Crystal; Space group; Case; Method; Remark; E_f [eV/atom]
Zr3NiSi4; Pm; -; PET-OMat-S (machine-learned potential); -; -0.63
C2Ge4Si5Sn; No. 8; -; GGA-PBE; -; 0.25
AsHg2MgP; No. 156; -; LDA; -; -0.05
anti-K2NiF4-type OSb2Sr4; -; -; PBEsol+D3; doubtful: it includes the strain energy of another functional's geometry; -1.65
Ga2GeTe4; No. 119; -; LDA; doubtful: it includes the strain energy of another functional's geometry; -0.05
Eu2SSe; R-3m; -; GGA-PBE; -; -2.11
Hg5S2SeTe2; No. 107; -; GGA-PBEsol; doubtful: it includes the strain energy of another functional's geometry; -0.01
Au2AgBi; P-6m2; -; PBE+D3(BJ); -; 0.12
Bi5SbTe6; P3m1; -; PET-MAD-S 1.6+D3(BJ) (machine-learned potential); -; -0.22
In4NPAs2; P-42m; -; PET-OMat-S (machine-learned potential); -; -0.06
Cl3Cs2I3Pb; No. 160; -; SevenNet-l3i5+D3(BJ) (machine-learned potential); -; -1.33
MoReTe4; -; ultrathin sheet; GGA-PBEsol; doubtful; -0.01